compound & space group & method & ΔEf [eV atom⁻¹] \\
\hline
CuLaOSb & P4/nmm & r2SCAN meta-GGA & -1.8 \\